DFT results

* Ti3NiN (Cmcm): r²SCAN crystal elongation from the Wulff construction 1.05, particle flatness (Wulff model) 1.04, Wulff area ratio A_{hkl}/A_total for the dominant form 35 %, surface energy weighted by Wulff facet area fractions 2.34 J m⁻², formation energy at a particle size of 5 nm -0.824 eV/atom, sphericity Ψ of the equilibrium particle shape 0.94
* Y2GeO5 (C2/c): r²SCAN crystal elongation from the Wulff construction 1.159, particle flatness (Wulff model) 1.07, Wulff area ratio A_{hkl}/A_total for the dominant form 28 %, surface energy weighted by Wulff facet area fractions 1.12 J m⁻², formation energy at a particle size of 5 nm -3.046 eV/atom, sphericity Ψ of the equilibrium particle shape 0.92
* Dy₆C₃S₂ (No. 12): r²SCAN crystal elongation from the Wulff construction 1, particle flatness (Wulff model) 1.082, Wulff area ratio A_{hkl}/A_total for the dominant form 61 %, surface energy weighted by Wulff facet area fractions 0.97 J m⁻², formation energy at a particle size of 5 nm -1.082 eV/atom, sphericity Ψ of the equilibrium particle shape 0.83
* Zr5Pb3 (P63/mcm): r²SCAN crystal elongation from the Wulff construction 1, particle flatness (Wulff model) 1.05, Wulff area ratio A_{hkl}/A_total for the dominant form 31 %, surface energy weighted by Wulff facet area fractions 1.399 J m⁻², formation energy at a particle size of 5 nm -0.120 eV/atom, sphericity Ψ of the equilibrium particle shape 0.97
* La2O2(O2) (C2/m): r²SCAN crystal elongation from the Wulff construction 1.13, particle flatness (Wulff model) 1.01, Wulff area ratio A_{hkl}/A_total for the dominant form 57 %, surface energy weighted by Wulff facet area fractions 0.773 J m⁻², formation energy at a particle size of 5 nm -3.036 eV/atom, sphericity Ψ of the equilibrium particle shape 0.85
* Rb₂EuF₅ (No. 62): r²SCAN crystal elongation from the Wulff construction 1.12, particle flatness (Wulff model) 1.06, Wulff area ratio A_{hkl}/A_total for the dominant form 33 %, surface energy weighted by Wulff facet area fractions 0.359 J m⁻², formation energy at a particle size of 5 nm -3.448 eV/atom, sphericity Ψ of the equilibrium particle shape 0.94
* ScHf₅ (No. 189): r²SCAN crystal elongation from the Wulff construction 1.08, particle flatness (Wulff model) 1, Wulff area ratio A_{hkl}/A_total for the dominant form 42 %, surface energy weighted by Wulff facet area fractions 1.904 J m⁻², formation energy at a particle size of 5 nm 0.328 eV/atom, sphericity Ψ of the equilibrium particle shape 0.96
* CuCd₂GaSe₄ (No. 121): r²SCAN+rVV10 crystal elongation from the Wulff construction 1.07, particle flatness (Wulff model) 1, Wulff area ratio A_{hkl}/A_total for the dominant form 54.2 %, surface energy weighted by Wulff facet area fractions 0.52 J m⁻², formation energy at a particle size of 5 nm -0.518 eV/atom, sphericity Ψ of the equilibrium particle shape 0.93
* AgPS₃ (No. 12): r²SCAN+rVV10 crystal elongation from the Wulff construction 1.41, particle flatness (Wulff model) 1.47, Wulff area ratio A_{hkl}/A_total for the dominant form 65 %, surface energy weighted by Wulff facet area fractions 0.24 J m⁻², formation energy at a particle size of 5 nm -0.191 eV/atom, sphericity Ψ of the equilibrium particle shape 0.81
* In4GeSb2Te (I-42m): r²SCAN+rVV10 crystal elongation from the Wulff construction 1.06, particle flatness (Wulff model) 1, Wulff area ratio A_{hkl}/A_total for the dominant form 52 %, surface energy weighted by Wulff facet area fractions 0.58 J m⁻², formation energy at a particle size of 5 nm -0.049 eV/atom, sphericity Ψ of the equilibrium particle shape 0.94
* TiNbTc₂ (No. 225): r²SCAN crystal elongation from the Wulff construction 1, particle flatness (Wulff model) 1, Wulff area ratio A_{hkl}/A_total for the dominant form 43 %, surface energy weighted by Wulff facet area fractions 2.974 J m⁻², formation energy at a particle size of 5 nm -0.166 eV/atom, sphericity Ψ of the equilibrium particle shape 0.97
* CsPO₂NH (No. 148): r²SCAN crystal elongation from the Wulff construction 1.02, particle flatness (Wulff model) 1, Wulff area ratio A_{hkl}/A_total for the dominant form 52 %, surface energy weighted by Wulff facet area fractions 0.26 J m⁻², formation energy at a particle size of 5 nm -1.648 eV/atom, sphericity Ψ of the equilibrium particle shape 0.922